## O_i in amorphous InGaZnO$_4$ generated with a cooling rate of 3 K/ps, charge -1, with O bonded to Ga at 1.93 Å, In at 2.24 Å
r²SCAN results
remark: a learned potential made the glass
Bader charge of that O: -0.87 e

## O_i in a-In-Ga-O (In:Ga = 1:5), charge -1, with O bonded to Ga at 2.08 Å, Ga at 2.11 Å
r²SCAN results
remark: a learned potential made the glass
Bader charge of that O: -0.86 e

## O at an interstitial site in amorphous In-Ga-Zn oxide (In:Ga:Zn = 2:3:1 at. ratio), charge -1, with O bonded to Ga at 1.94 Å, Zn at 2.07 Å, In at 2.12 Å
r²SCAN results
remark: a learned potential made the glass
Bader charge of that O: -1.02 e

## O at an interstitial site in amorphous In-Ga-Zn oxide (In:Ga:Zn = 3:2:1 at. ratio), charge -1, with O bonded to Ga at 1.86 Å, Zn at 1.88 Å, In at 2.07 Å
r²SCAN results
remark: a learned potential made the glass
Bader charge of that O: -1.14 e

## O at an interstitial site in amorphous In-Ga-Zn oxide (In:Ga:Zn = 3:1:1 at. ratio), net charge -1, bond distances: O-Zn 1.94 Å, O-In 2.14/2.18 Å
r²SCAN results
remark: a learned potential made the glass; a lower form of another sort isn't counted
Bader charge of that O: -0.96 e

## O at an interstitial site in amorphous In-Ga-Zn oxide (In:Ga:Zn = 1:4:1 at. ratio), charge -1, with O bonded to Ga at 1.84 Å, Ga at 1.98 Å
r²SCAN results
remark: a learned potential made the glass; a lower form of another sort isn't counted; the holes would rather be in the valence band
Bader charge of that O: -0.98 e

## O_i in a-In$_2$O$_3$, q = -1, O bound to In (2.14 Å), In (2.16 Å) and In (2.30 Å)
r²SCAN results
remark: a learned potential made the glass
Bader charge of that O: -0.99 e

## O at an interstitial site in amorphous In-Ga-Zn oxide (In:Ga:Zn = 2:1:1 at. ratio), net charge -1, bond distances: O-Zn 1.97 Å, O-In 2.13/2.19 Å
r²SCAN results
remark: a learned potential made the glass
Bader charge of that O: -1.05 e

## interstitial O in amorphous In-Ga-Zn oxide (In:Ga:Zn = 1:1:4), charge -1, with O bonded to Zn at 2.01 Å, In at 2.11 Å, In at 2.61 Å
r²SCAN results
remark: a learned potential made the glass; a lower form of another sort isn't counted
Bader charge of that O: -0.89 e

## O_i in a-Ga-Zn-O (Ga:Zn = 1:1), q = -1, O bound to Zn (2.00 Å), Zn (2.10 Å) and Zn (2.22 Å)
r²SCAN results
remark: a learned potential made the glass
Bader charge of that O: -0.83 e

## O at an interstitial site in amorphous In-Ga-Zn oxide (In:Ga:Zn = 5:1:3 at. ratio), net defect charge -1, oxygen forming bonds of 2.18 and 2.19 Å to indium and 2.20 Å to zinc
r²SCAN results
remark: a learned potential made the glass
Bader charge of that O: -0.84 e

## O at an interstitial site in amorphous In-Ga-Zn oxide (In:Ga:Zn = 2:1:2 at. ratio), charge -1, with O bonded to Zn at 1.89 Å, Zn at 1.92 Å, Zn at 2.00 Å, In at 2.43 Å
r²SCAN results
remark: a learned potential made the glass; a lower form of another sort isn't counted; the holes would rather be in the valence band
Bader charge of that O: -1.15 e